Computed values

r2SCAN+U predicts that cubic EuCu3O4 [Pm-3n] has a share of the positive part of the expansion at 300 K that modes with a negative Grüneisen parameter cancel, by r2SCAN+U of 0.00 %, a mean linear thermal expansion at 300 K in the full quasi-harmonic approximation by r2SCAN+U of 10.1 10⁻⁶/K and a thermoelastic relaxation strength at 300 K by r2SCAN+U of 12.81 parts per thousand.
r2SCAN+U gives trigonal Mg2Ni2Ta2O9 [P-3c1] a share of the positive part of the expansion at 300 K that modes with a negative Grüneisen parameter cancel, by r2SCAN+U of 0.00 % and a mean linear thermal expansion at 300 K in the full quasi-harmonic approximation by r2SCAN+U of 8.3 10⁻⁶/K.